Calculated properties

- the gas-phase protolysis Ga(OH)2F + H2O → Ga(OH)3 + HF: collision-limit rate theory on ωB97M-V//ωB97X-D3(BJ) (remark: this method missed its lab check on rates; no saddle was found, and the real rate may be far lower) common logarithm of an upper bound on the second-order rate coefficient in cm³ molecule⁻¹ s⁻¹ at 100 °C in the infinite-pressure limit -13.6, common logarithm of an upper bound on the second-order rate coefficient in cm³ molecule⁻¹ s⁻¹ at 200 °C in the infinite-pressure limit -12.7, common logarithm of an upper bound on the second-order rate coefficient in cm³ molecule⁻¹ s⁻¹ at 300 °C in the infinite-pressure limit -12.2, common logarithm of an upper bound on the second-order rate coefficient in cm³ molecule⁻¹ s⁻¹ at 400 °C in the infinite-pressure limit -11.7
- amorphous indium gallium zinc oxide with an atomic ratio of In:Ga:Zn = 5:1:6, Ga atom (neighbours O at 1.79, 1.84 and 1.89 Å; nearest metal Zn at 2.78 Å; 1.64 Å from the defect) with the most spin in its sphere at an O vacancy holding one H (charge 0; as H on metal; the missing O was bonded to 1 In, 1 Ga and 2 Zn; nearest metals Ga at 1.6 Å, In at 2.0 Å, Zn at 2.6 Å, Zn at 2.7 Å and Zn at 2.7 Å): HSE06 on r2SCAN geometries (remark: a learned potential made the glass; it may ionize in a larger cell; this form is never the stable one in HSE06) s-projected atomic spin population (PAW sphere) 0.063 electrons, p-orbital spin population in the atom's PAW sphere 0.086 electrons, local d spin magnetization in the PAW sphere 0.011 electrons
- the reaction cyclo[C(CHC)CHCHCHCH]* → cyclo[C(CHC)CCHCHCH]* + H* on Al-terminated Ni2Al3(10-11): rev-vdW-DF2 C–H distance in the transition state, breaking bond 1.64 Å, ν_imag of the transition state (magnitude, slab frozen) 1279 cm^-1, total net Bader charge of the adsorbed species in the TS geometry -3.68 e, change in forward activation energy on including zero-point energy -0.18 eV
- gallium(III) nitride, (Ca_Ga + Zn_Ga) complex, charge -1, spin 1/2, about Cs symmetry, nucleus: N with 4 Ga at 1.93 to 1.96 Å, 2.9 Å from the atom with the most spin, mean of 2 alike: hybrid DFT (HSE06) smallest-magnitude principal value of the ¹⁴N hyperfine tensor 1.21 MHz, ¹⁴N principal hyperfine coupling constant (middle by magnitude) 1.21 MHz, A(¹⁴N) principal value (largest in magnitude) 8.40 MHz, core spin-polarisation contribution to the ¹⁴N Fermi contact term -2.29 MHz
- GaSe/CuBiP₂Se₆ heterostructure (monolayer on polar monolayer), supercell √3×√3 over 1×1, rotated 30°, polar layer adapted to fit, change from the polar dipole pointing away from GaSe to pointing toward GaSe: optB86b-vdW (remark: not checked against measurements; sensitive to the choice of valence shells) energy change ΔE -0.40 meV/Å²
- Pca2₁ ZrO₂ with 12.5% Sc on cation sites, compensated by vacancies on 3.12% of O sites, film constrained in plane to the (111) net of the polar phase, biaxially strained by 0%, own lowest-energy orientation, alloy modeled by one Zr₂₈Sc₄O₆₂ SQS: DFT (PBEsol) (remark: not checked against measurements; the best-oriented polar phase is strongly distorted) minimum pseudocubic lattice parameter 5.053 Å, intermediate pseudocubic lattice constant 5.096 Å, longest pseudocubic lattice parameter 5.219 Å
- 3C-SiC(001)-2×1 with the rest of the surface covered by H, reaction H(g) + SiH3* → SiH2* + H2(g) (abstraction by a radical) at a surface Si atom, Si-H at a neighbouring site, 1.52 nm² periodic surface cell: r2SCAN+rVV10 ΔE_ZPE of the overall reaction, from separated reactants to separated products 0.02 eV
- unmodified copper (100), ordered monolayer of the thiol C6H5F9S (R-SH → RS* + ½ H2, R = 1H,1H,2H,2H-perfluorohexyl), 2.63 molecules/nm², 1 per cell: r2SCAN+rVV10 on rev-vdW-DF2 geometries (remark: not checked against measurements) bare-surface work function Φ0 4.67 eV
- non-crystalline HfO₂ bearing 6.7 OH nm⁻², then with Br in place of OH at 6.7 nm⁻², recoil ejection of HfBr2 from the surface, HfBr₂ kicked collectively along the outward normal, 2 Hf–O + 1 Hf–Br bonds to the surface, Hf depth 2.07 Å below the top atom, cell area 1.19 nm², 0 K: DFT (r2SCAN) (remark: a learned potential made the glass; on a coarse k-mesh that may miss the band edges) theoretical pre-kick E_gap of the slab 3.97 eV
- amorphous indium gallium zinc oxide with an atomic ratio of In:Ga:Zn = 1:3:2, Zn atom (bonded to 4 O; 3.67 Å from the defect) at interstitial H (charge +1; as a hydroxyl; nearest metals Zn at 2.5 Å, Zn at 2.5 Å, In at 2.6 Å, In at 2.7 Å and In at 2.8 Å): HSE06 on r2SCAN geometries (remark: such values missed their lab check; a learned potential made the glass) ⁶⁷Zn NQCC (C_Q) 23.4 MHz
- the reaction SiH3N(CH3)2* → N(CH3)2* + SiH3* on Si-terminated NbSi2(10-12) precovered with 5.2 I per nm², 1.53 nm² cell: harmonic transition-state theory on r2SCAN+rVV10//rev-vdW-DF2 (remark: the same calculation in rev-vdW-DF2 missed its lab check on clean surfaces' barriers; the layer rearranges into a higher form than its reference, and a lower one may exist; may be too fast, as any rise to the separated fragments isn't counted; further bonds break past the saddle) log10 γ (reaction probability per gas-phase collision with the surface, no blocking by the layer, 300 °C) -13.9
- reaction Ir(EtCp)(cod)* → Ir(EtCp)* + cod* on Ir(111) precovered with 1.2 (EtCp) per nm², 1.61 nm² cell, cod: 1,5-cyclooctadiene: rev-vdW-DF2 (remark: a lower path, on which other bonds change too, may exist; DFT didn't follow the whole path) Ir–C distance in the transition state, breaking bond 2.06 Å, ν_imag of the transition state (magnitude, slab frozen) 140 cm^-1, total net Bader charge of the adsorbed species in the TS geometry 0.22 e, change in forward activation energy on including zero-point energy -0.13 eV
- ScAl (No. 221), Ir diffusion by exchange with a vacancy, Al-site substitutional–vacancy pair, vacancy also on the Al site: PBEsol on r2SCAN geometries (remark: the same calculation in r2SCAN missed its lab check; the whole cell distorts, so it may depend on the cell's size; an upper bound) activation energy of diffusion at a fixed vacancy concentration 2.44 eV
- reaction Co(acac)2* → Co(acac)* + acac* on Si-terminated CoSi2(111) precovered with 2.7 acac per nm², 1.49 nm² cell, acac: acetylacetonate: optB88-vdW//rev-vdW-DF2 (remark: the same calculation in rev-vdW-DF2 missed its lab check on clean surfaces' barriers; the barrier may be far too high, as the path may not begin at the reactant's lowest pose; the layer rearranges into a higher form than its reference, and a lower one may exist; the search may have missed a lower arrangement of the layer) apparent activation energy relative to the gas-phase reactant 0.55 eV
- amorphous InGaZnO₄, O atom (bonded to 2 Ga and 1 Zn; to 1 In, 2 Ga and 1 Zn without the defect; 2.75 Å from the defect) at an O vacancy holding one H (charge -1; as H on metal; the missing O was bonded to 1 In, 1 Ga and 1 Zn; nearest metals Zn at 1.7 Å, In at 1.9 Å, Ga at 2.3 Å, Ga at 2.6 Å and Ga at 3.1 Å): HSE06 on r2SCAN geometries (remark: such values missed their lab check; a learned potential made the glass; it may ionize in a larger cell; metals trap two of the electrons, and in HSE06 such forms are almost never as stable as charge +1) C_Q(¹⁷O) -3.98 MHz
- alpha-aluminum oxide (No. 167), (C_Al + Ca_Al) complex, charge -3, spin 1/2, about C1 symmetry, nucleus: Al with 3 O at 1.77 to 1.86 Å and 1 C at 2.04 Å, 2.04 Å from the atom with the most spin: r2SCAN on HSE06 geometries Voronoi spin population of the atom 0.011 electrons
- α-cristobalite SiO₂(101) surface with 4.9 single silanol groups per nm², band of the bend of OH bonded to Ta (mixed with the torsion of OH bonded to Ta; Ta-O stretch of OH bonded to Ta; the highest in wavenumber of 3 such; one mode per cell) at the reacting site before the step Ta-O-H* + HfCl4 → Ta-O-HfCl3* + HCl (earlier: TaCl5 binds at O-H and loses Cl as HCl, then H2O replaces the grafted group's Cl with OH, releasing HCl (four times)), 1.6 nm² supercell: r2SCAN+rVV10 fraction of the band's vibrational character from the assigned motion 38 %
- As dangling bond (backed by three Ga) with added OH near the interface of HfO2 on GaAs(110), 1.1 Å into the GaAs from interface 2, lower (110) face of GaAs against HfO₂: DFT (r2SCAN) (remark: one site in one model; a lower structure may be missing; the passivant doesn't stay bonded at the defect; the defect moves or rebonds away from this site; its depth differs with its charge; the same calculation in HSE06 missed its lab check) thermodynamic charge transition level ε(-1/-2) referenced to the GaAs valence band maximum 0.08 eV
- ordered Hf₀.₅Zr₀.₅O₂ (No. 7), (C_O + Y_Hf) complex, polar orthorhombic phase, Hf and Zr in alternate (001) planes, charge 0, spin 1/2, on the O site with 2 Hf and 2 Zr at a mean 2.19 Å, about C1 symmetry, nucleus: Y with 7 O at 2.16 to 3.02 Å and 1 C at 2.61 Å, part of the defect, 2.61 Å from the atom with the most spin: r2SCAN on HSE06 geometries (remark: this charge is never the stable one) Voronoi spin population of the atom 0.026 electrons
- SiF* → F* + Si* on Rh(100): rev-vdW-DF2 F–Si distance in the transition state, breaking bond 2.56 Å, ν_imag of the transition state (magnitude, slab frozen) 140 cm^-1, total net Bader charge of the adsorbed species in the TS geometry 0.25 e, change in forward activation energy on including zero-point energy -0.04 eV
- gaseous Ta(NtBu)(OH), name: (tert-butylimido)(hydroxo)tantalum: G0W0@ωB97X-D3(BJ)//ωB97X-D3(BJ) (remark: not checked against measurements; spin-contaminated) EB of occupied level 7 (numbered from the HOMO, degenerate levels grouped) 13.1 eV, EB of occupied level 8 (numbered from the HOMO, degenerate levels grouped) 13.9 eV, EB of occupied level 9 (numbered from the HOMO, degenerate levels grouped) 15.2 eV, EB of occupied level 10 (numbered from the HOMO, degenerate levels grouped) 15.4 eV, EB of occupied level 11 (numbered from the HOMO, degenerate levels grouped) 17.3 eV, EB of occupied level 12 (numbered from the HOMO, degenerate levels grouped) 17.7 eV
- aqueous Zr–N bond cleavage by H2O in ZrF₃-NHZr(OH)₃ (oxidized Zr nitride surface cluster), +3 explicit H2O, pure H2O, hydrolysis: LC-ωPBE-D3(BJ)/SMD//B3LYP-D4 (remark: this method missed its lab check; the change with temperature is unreliable; the metal has fewer neighbors than in many solids, so may react far more easily than its film; the metal may hold too few waters; ωB97M-V's barriers on metals are below measured ones; forms with a further bridge, which can be much lower, were left out) log10 k (Eyring, per bond, k in s⁻¹, 80 °C, pure water) 3.9, log10 k (Eyring, per bond, k in s⁻¹, 160 °C, pure water) 5.6
- amorphous indium gallium zinc oxide with an atomic ratio of In:Ga:Zn = 1:3:6, O atom (bonded to 3 Zn; 3.11 Å from the defect) at an O vacancy holding one H (charge -1; as H on metal; the missing O was bonded to 2 Ga and 1 Zn; nearest metals Ga at 1.7 Å, Zn at 1.9 Å, Ga at 2.5 Å, Zn at 3.2 Å and Ga at 3.3 Å): DFT (r2SCAN) (remark: such values missed their lab check; a learned potential made the glass; it may ionize in a larger cell; metals trap two of the electrons, and in HSE06 such forms are almost never as stable as charge +1) C_Q(¹⁷O) 4.60 MHz, quadrupole asymmetry parameter η 0.33
- gaseous Ru(CO)3(py), name: tricarbonyl(pyridine)ruthenium: G0W0@ωB97X-D3(BJ)//ωB97X-D3(BJ) (remark: not checked against measurements) EB of occupied level 25 (numbered from the HOMO, degenerate levels grouped) 33.6 eV
- tetragonal rutile stannic oxide, (Ga_Sn + Hᵢ) complex, charge +1, spin 1/2, about C1 symmetry, nucleus: Sn with 6 O at 2.02 to 2.18 Å, 2.18 Å from the atom with the most spin: DD-PBE0 on HSE06 geometries Voronoi spin population of the atom -0.006 electrons
- N-doped amorphous Ga-Zn-O (one N_O, Ga:Zn = 2:1), original local environment of the O site: 2 Ga at 1.94 and 2.13 Å, 2 Zn at 1.97 and 1.98 Å: DFT (r2SCAN) (remark: a learned potential made the glass; not checked against measurements, and a related check on crystals missed; a single hole may be bound too weakly; one site in one model; includes a lasting rearrangement of the glass) effective U parameter (correlation energy) -0.36 eV
- amorphous indium gallium zinc oxide with an atomic ratio of In:Ga:Zn = 5:1:3, O atom (bonded to 3 In and 1 Zn; 3.40 Å from the defect) at an O vacancy with one H 3.8 Å away (charge -1; as H on metal; the missing O was bonded to 1 Ga and 2 Zn; the metals nearest to the vacant site are In at 1.6 Å, In at 1.8 Å, Zn at 1.9 Å, Zn at 3.5 Å and In at 3.6 Å): DFT (r2SCAN) (remark: not checked against measurements; a learned potential made the glass; it may ionize in a larger cell; metals trap two of the electrons, and in HSE06 such forms are almost never as stable as charge +1; without the cell's charged background, about 0.2 eV higher per unit of positive charge; with the core hole its sign may differ) ΔEB(O 1s, initial state) with respect to the pristine-film O average 0.16 eV, defect-induced initial-state shift in the O 1s binding energy of the same atom -0.05 eV
- bare rutile GeO2(110), ordered monolayer of the amine C6H7N (R-NH2 → RNH2*, R = phenyl), 3.74 molecules per nm², 2 per cell: rev-vdW-DF2 (remark: not checked against measurements; sensitive to the slab's thickness; not every molecule is bonded to the surface) reaction energy per molecule relative to the uncoated surface and gas-phase molecules (negative = favorable) -1.61 eV, reaction energy per unit area relative to the uncoated surface and gas-phase molecules (negative = favorable) -6.0 eV/nm²
- Pca2_1 HfO₂:Mg with 3.12% Mg on the cation sublattice and 1.56% compensating plus 3.12% uncompensated V_O on the O sublattice, unstressed, one Hf₃₁MgO₆₁ special quasi-random structure, single-domain, long axis labelled 1, positive 3 along the polarization relative to the fluorite parent phase: DFT (LDA) (remark: not checked against measurements) piezoelectric coefficient d33 -3.3 pm/V, piezoelectric coefficient d31 -0.9 pm/V, piezoelectric coefficient d32 -1.8 pm/V, piezoelectric coefficient d15 -1.5 pm/V, piezoelectric coefficient d24 7.7 pm/V, d33,f of a substrate-clamped film along the c axis -4.26 pm/V
- monoclinic Hf₀.₅Zr₀.₅O₂ (P21/c) alloyed with La and W at 6.25% and 3.12% of the metal sites, respectively, fully relaxed, single Zr₁₅Hf₁₄La₂WO₆₄ SQS: r2SCAN+rVV10 average Born effective charge of La 4.33 e, average Born effective charge of Hf 5.22 e, average Born effective charge of Zr 5.29 e, average Born effective charge of W 6.67 e, average Born effective charge of O -2.62 e
- indium gallium oxide (amorphous, 1 In per 1 Ga), O atom (neighbours Ga at 1.83 Å (which has 4 O), Ga at 1.86 Å (3 O), Ga at 2.07 Å (5 O); 3.28 Å from the defect) at an O vacancy holding one H (charge 0; as H on metal; the missing O was bonded to 2 In and 1 Ga; nearest metals Ga at 2.0 Å, In at 2.0 Å, In at 2.1 Å, In at 3.7 Å and Ga at 3.7 Å): DFT (r2SCAN) (remark: a learned potential made the glass; it may ionize in a larger cell; this form is never the stable one in HSE06) s-projected atomic spin population (PAW sphere) 0.010 electrons, p-orbital spin population in the atom's PAW sphere 0.050 electrons
- Zn₂SnO₄ (P₄₁₂₂) doped to 1.5×10²¹ cm⁻³ with Si on the Zn sublattice (6.25% of sites), periodic neutral impurity centers of point group 2, first coordination shell of 4 O, pristine r2SCAN lattice vectors, non-SOC calculation: TASK on r2SCAN geometries (remark: not checked against measurements; another form is close in energy, and other methods may prefer it) n/ND 2